DFT results

Cu$_{4}$KSe$_{3}$ in P4/mmm by r2SCAN meta-GGA -> enthalpy of formation -0.45 eV atom⁻¹